Computed values

CsKWF6 (F-43m); r²SCAN; average DOS within approximately ±0.2 eV of the Fermi level: 1.643 states/eV per atom
WNi (P4/mmm), +0.8% biaxial strain in the (001) plane; GGA-PBEsol; average DOS within approximately ±0.2 eV of the Fermi level: 0.871 states/eV per atom; mean Fermi speed: 4.239 10⁵ m/s; strain energy: 2.026 meV per atom; ⟨σ∥⟩ (tension positive): 3.336 GPa
Ca2BiTaO6 (P4/mmm), at 12 GPa; r²SCAN; average DOS within approximately ±0.2 eV of the Fermi level: 0.126 states/eV per atom
SrHf7 (Pmm2); GGA-PBE; average DOS within approximately ±0.2 eV of the Fermi level: 0.878 states/eV per atom; VRH shear modulus G: 45.72 GPa; E_Hill: 115.4 GPa
Li2InSb (P4/mmm), +1.6% biaxial strain parallel to (001); DFT-LDA; average DOS within approximately ±0.2 eV of the Fermi level: 0.300 states/eV per atom
NbMoN (P3m1); WC; average DOS within approximately ±0.2 eV of the Fermi level: 0.601 states/eV per atom; mean Fermi speed: 5.482 10⁵ m/s
A15 Mo3Ge, lattice fixed to that of Mo3Si; GGA-PBE; average DOS within approximately ±0.2 eV of the Fermi level: 0.520 states/eV per atom
ordered TiSi0.5Ge0.5 (Pmma), -1% biaxial strain parallel to (010); SCAN; average DOS within approximately ±0.2 eV of the Fermi level: 0.391 states/eV per atom; strain energy: 1.904 meV per atom; ⟨σ∥⟩ (tension positive): -1.401 GPa
TaMo3Se8, 2D sheet; r²SCAN; average DOS within approximately ±0.2 eV of the Fermi level: 0.357 states/eV per atom
Ti2Rh3Co3 (P-4m2), +1.5% biaxial strain in the (001) plane, other dimensions held; GGA-PBE; average DOS within approximately ±0.2 eV of the Fermi level: 1.293 states/eV per atom; spin polarization around the Fermi energy: -24.68 %; highest spin moment of any atom: 1.140 μB; strain energy: 6.891 meV per atom; ⟨σ∥⟩ (tension positive): 5.379 GPa
Co2Te3 (R-3); GGA-PBE; average DOS within approximately ±0.2 eV of the Fermi level: 0.703 states/eV per atom; spin polarization around the Fermi energy: -26.41 %; highest spin moment of any atom: 0.814 μB
HfRuN2 (P-6m2); PW91; average DOS within approximately ±0.2 eV of the Fermi level: 0.720 states/eV per atom
MoReS2Se2 (Cm), +1.6% biaxial strain parallel to (100); LAK; average DOS within approximately ±0.2 eV of the Fermi level: 0.436 states/eV per atom
NbReS2Se2 (R3m), at 2 GPa; PBE+D3(BJ); average DOS within approximately ±0.2 eV of the Fermi level: 0.526 states/eV per atom
bcc indium; DFT-LDA; average DOS within approximately ±0.2 eV of the Fermi level: 0.473 states/eV per atom; mean Fermi speed: 14.60 10⁵ m/s
MoReSe4, 2D sheet, biaxial strain ε∥ = +1%; GGA-PBEsol; average DOS within approximately ±0.2 eV of the Fermi level: 0.455 states/eV per atom; strain energy: 1.938 meV per atom; average in-plane stress (tensile positive): 1.093 N/m